DFT results

| formula | case | theory | remark | result |
|---|---|---|---|---|
| hexagonal AlN (P63mc) with Y substituting for 2.78% of the Al atoms (1.3×10²¹ cm⁻³) | neutral dopants in a periodic supercell, undoped r2SCAN lattice parameters, without SOC | HSE06 on r2SCAN geometries | not checked against measurements | average position of the lowest Y d state in the conduction band above E_VBM 6.47 eV; lower edge of the lowest Y d band in the conduction band relative to the VBM 6.14 eV; lowest CB-resonant Y d band top above the valence-band top 6.63 eV; fractional occupation of the lowest Y d level in the CB 0.0 %; Y contribution to the lowest Y d level in the conduction band 43 % |
| first-order saddle point on the gas-phase protolysis pathway from SnCl2I2 + HI to SnClI3 + HCl | on the S = 0 spin surface | ωB97X-D3(BJ) | - | distance between the H and Cl atoms of the bond being made 1.54 Å; Mayer bond order between the bond-forming H and Cl atoms 0.47 |
| bare TiN(100) | C atom (in C4H10N; bonded to N and 3 C) of the adsorbed product of the step SiH2(NHtBu)2 → SiH2(NHtBu)* + NHtBu*, coverage 0.86 per nm² | r2SCAN on r2SCAN+rVV10 geometries | the program warned about the relaxation's electronic state; the product may have lower forms; the hole is probably overscreened in this small cell | q_Bader(C) with the core hole (hole charge included) -0.64 e; change in adsorbate Bader electron population from the ground state to the core-hole state (overestimates electron transfer) 0.49 |
| Si3N4 (amorphous, with F and NH, rearranged) | one impact of a neutral 25 eV H atom, normal incidence, impact parameter 1.77 Å to H (0.7 Å above the top) and 1.30 Å to N (at the top), slab at 0 K, depths below the host's highest atom, negative above it | r2SCAN molecular dynamics | one trajectory, not a mean; a learned potential made the glass | r(projectile–nearest atom) at t = 5.7 fs 0.82 Å; r(projectile–nearest atom) at t = 6.2 fs 0.86 Å; r(projectile–nearest atom) at t = 18 fs 1.90 Å; r(projectile–nearest atom) at t = 31 fs 1.75 Å; r(projectile–nearest atom) at t = 44.4 fs 1.70 Å; r(projectile–nearest atom) at t = 58.4 fs 2.08 Å |